Calculated properties

Task: estimate the r2SCAN+rVV10 result for S₂Se₂TiZr (space group P2/m, monoclinic) (remark: doubtful: the cell and its end members may not have kept one structure).
Answer: excess enthalpy over a mechanical mixture of P2/m ZrTiS₄ and P2/m ZrTiSe₄ 11.73 meV per atom